| crystal | space group | case | method | adsorption energy of OOH by a learned potential, on a structure that it relaxed and DFT didn't [eV] |
|---|---|---|---|---|
| Pd2CuAg | R-3m | (0001) surface | learned potential, on a structure that it relaxed and DFT didn't | 4.42 |